DFT results

r2SCAN+rVV10 run on (101)-oriented alpha-cristobalite SiO₂ with 4.9 Q3 Si-OH surface sites per nm², loss peak (mostly the antisymmetric Si-O stretch of O bonded to two Si) in the infrared difference spectrum (after less before, reacting groups only, field normal to the surface, 20 cm-1 line width) of the step O-SiMe3* + SiH2(NEt2)2 → O-SiH2(NEt2)* + SiMe3(NEt2) (earlier: SiMe3(NMe2) binds at O-H and loses NMe2 as HNMe2), cell area 1.6 nm² (remark: such values missed their lab check in r2SCAN+rVV10; the product may have lower forms) finished: harmonic vibrational wavenumber ν̃ = 1084 cm^-1